We ran r2SCAN on HSE06 geometries on the Ga_Mg-Sc_Mg complex in MgO (charge +1, spin 1/2, about C2v symmetry, nucleus: O with 5 Mg at 2.07 to 2.13 Å and 1 Ga at 2.17 Å, 2.17 Å from the atom with the most spin, mean of 2 alike) (remark: this charge is never the stable one; in a test radical the isotropic part was over 25% off the all-electron value) and found that its ¹⁷O isotropic hyperfine coupling constant is -119 MHz and its A_dip(¹⁷O) (A∥ = A_iso + 2A_dip) is -11.7 MHz. When a C atom (bonded to 3 H and O) of intact adsorbed MeOH on pristine Cu2O (111) facet (adsorbate coverage of 0.81 per nm²) is calculated with PBEsol ΔSCF on r2SCAN+rVV10 geometries (remark: its lab check passed, but had no case like this; another termination may be more stable; the surface is metastable, as it has a lower form; includes a rearrangement of the slab; less sure, as electrons probably drifted into a level that the hole pulls down), the C 1s core-level binding energy (CLBE, from the surface's pre-adsorption vacuum level, aligned to one measured peak) is 291.92 eV. We ran RPBE//r2SCAN+rVV10 on the reaction CH3* → CH2* + H* (decomposition of an adsorbed fragment; the group's H moves to a surface Si atom that is bonded to its site) at the two atoms of one dimer (Si-CH3 and bare Si) on 3C-SiC(001)-2×1 with the rest of the surface covered by H (lateral cell area of 1.52 nm²) (remark: not checked against measurements) and found that its reaction energy is 0.66 eV. When SiHMe3 adsorbed on bare θ-TaN(0001), ending in Ta (coverage 1.12 × 10¹⁴ cm⁻², molecular state) is calculated with r2SCAN+rVV10 (remark: this method missed its lab check; the surface is metastable, as it has a lower form; at best metastable, as a reacted form is lower in r2SCAN+rVV10), the adsorption energy (negative if bound) is -1.01 eV. When the reaction B(CH3)3(g) → B(CH3)2* + CH3* (dissociative adsorption) at the two atoms of one dimer (bare C and bare C) on diamond(001)-2x1, H-covered except at the site (lateral cell area of 1.01 nm²) is calculated with transition-state theory on rev-vdW-DF2//r2SCAN+rVV10 (remark: r2SCAN+rVV10 missed its lab check on barriers), the common logarithm of the barrier-crossing frequency per free site, in s⁻¹, from the gas at 1 Torr and 700 °C is -2.9, the common logarithm of the barrier-crossing frequency per free site, in s⁻¹, from the gas at 1 Torr and 900 °C is -2.4, the common logarithm of the barrier-crossing frequency per free site, in s⁻¹, from the gas at 1 Torr and 1100 °C is -2.1 and the log10 of the rate constant in s⁻¹ from the adsorbed state at 700 °C is 6.8. When N on O's site in cubic Y2O3 (space group Ia-3) (net spin 0 μB at charge +1 and 1 μB at charge 0) is calculated with HISS (remark: one charge is never the lowest (negative U); the spin is unsure; this method missed its lab check), the (+/0) defect level above the top of the valence band is 1.85 eV and the (+/0) defect level below the bottom of the conduction band is 4.57 eV. When the S_O-V_O complex in monoclinic HfO2 (space group #14) (first O site 3-coordinate by Hf, mean 2.08 Å, second O site 3-coordinate by Hf, mean 2.08 Å, spin-only moments 1 μB (charge +3) and 0 μB (charge +2), charge +3 in a higher-lying local minimum) is calculated with HSE06 (remark: it has rearranged away from the named sites; one charge is never the lowest (negative U)), the mass-weighted displacement ΔQ between charge states +3 and +2 is 3.26 amu^½ Å and the largest shift in atomic position between the relaxed +3 and +2 charge states is 0.21 Å. When an O atom (in C5MoO5; bonded to C, and to Co of the surface; one of 2 alike) of the adsorbed product of the step Mo(CO)6 → Mo(CO)5* + CO* on pristine Co(0001) (adsorbate coverage of 1.19 per nm²) is calculated with PBEsol ΔSCF on r2SCAN+rVV10 geometries (remark: its lab check passed, but had no case like this; the product may have lower forms), the O 1s binding energy (referenced to the Fermi level, calibrated to one measured line) is 531.05 eV. When HCOOH* dissociation to HCO* + OH* on Ru(0001) with 1.9 chd/nm² preadsorbed (1.59 nm² cell, chd: 1,3-cyclohexadiene) is calculated with rev-vdW-DF2 (remark: not checked against measurements; an adsorbed state may be short-lived), the energy of reaction with all species adsorbed separately is -0.60 eV. When the reaction Nb-O + H2 → Nb-H + H-O of one molecule with one Nb-O bond in amorphous Nb2O5 (at one 1.88 Å bond picked for a low transition state and for a low product, with the attacked Nb bonded to 5 O, and the leaving O to 2 Nb at an angle of 99° to the bond) is calculated with PBE0-D3(BJ) on r2SCAN+rVV10 geometries (remark: the same calculation in r2SCAN+rVV10 missed its lab check on reaction energies; a learned potential made the glass; other bonds change too; the search is unsure in glasses with a metal; reducing the cations instead may be far more favourable; the attacked bond doesn't fully break), the net reaction energy E_rxn (reference: molecule in vacuum and empty glass matrix, negative values favorable) is -0.42 eV. When a Ga atom (bonded to 4 O; 3.66 Å from the defect) at an O vacancy with one H 3.4 Å away (charge +1; as H on metal; the missing O was bonded to 1 In and 3 Ga; the metals nearest to the vacant site are Ga at 1.8 Å, Ga at 2.0 Å, Ga at 2.2 Å, In at 2.7 Å and Ga at 3.3 Å) in non-crystalline In-Ga oxide of metal composition In:Ga = 1:2 is calculated with r2SCAN (remark: such values missed their lab check; a learned potential made the glass), the C_Q (e²qQ/h) of ⁷¹Ga is 16.7 MHz and the ηQ is 0.43. When Li on Al's site next to Si on Al's site in wurtzite AlN (space group P63mc) (charge 0, C1 symmetry, local vibrational mode: the 2nd highest of 2, mainly a stretch of N-Li, in a phonon gap) is calculated with r2SCAN (remark: its lab check passed, but had no case like this), the Δω_harm (¹⁴N → ¹⁵N at an N site 1.95 Å from the defect Li) is -4.8 1/cm. When Mo((CH3)3CN)2(N(CH3)2)2* dissociating to Mo((CH3)3CN)2(N(CH3)2)* + N(CH3)2* on Mo(321) with θ(Al) = 5.4 nm⁻² (lateral cell area: 1.67 nm²) is calculated with rev-vdW-DF2, the breaking Mo-N bond distance at the TS is 2.92 Å, the magnitude of the imaginary frequency at the transition state in the rigid-slab approximation is 78 1/cm, the q_Bader(ads) at the TS is -2.07 e and the change in forward activation energy on including zero-point energy is -0.04 eV. We ran optB88-vdW on rev-vdW-DF2 geometries on an ordered monolayer of the thiol C11H22S (R-SH → RS* + ½ H2, R = undec-10-enyl) on adsorbate-free TiN(100) (surface density 3.2 molecules per nm², 2 in each cell) (remark: this kind of calculation missed its lab check; such changes were mostly too negative; noisy by about 0.05 eV) and found that its ΔΦ is 1.08 eV. When an ordered monolayer of the silanetriol C18H40O3Si (O-H* + R-Si(OH)3 → O-Si(OH)2R* + H2O, R = octadecyl) on hydroxylated monoclinic ZrO2(-111), with 4.5 bridging OH per nm² (2.25 molecules per nm², 1 per cell) is calculated with r2SCAN+rVV10 on rev-vdW-DF2 geometries (remark: not checked against measurements; the silanes aren't cross-linked; protons moved, so the layer isn't quite the equation's product; includes a rearrangement of the surface), the SAM formation energy per molecule vs the unfunctionalized surface and gas-phase precursor (negative if exothermic) is -2.96 eV. We ran r2SCAN ΔSCF on r2SCAN+rVV10 geometries on a Cl atom (bonded to W; Cl-W 2.30 Å) of intact adsorbed WCl5 on bare CoSi2(111), ending in a Si-Co-Si trilayer (coverage 0.91 per nm²) (remark: not checked against measurements; may be in another magnetic state; at best metastable, as a reacted form is lower) and found that its ΔBE(Cl 2p3/2) vs. Cl bonded to H in HCl(g) (adsorbate-free surface work function Φ added) is -4.45 eV, its Cl 2p3/2 BE shift, initial-state part (adsorbate-free surface WF added, reference: Cl bonded to H in gas-phase HCl) is 0.32 eV and its Cl 2p3/2 BE shift due to final-state effects, referenced to Cl bound to H in HCl vapor (WF of the adsorbate-free surface added to the BE) is -4.77 eV.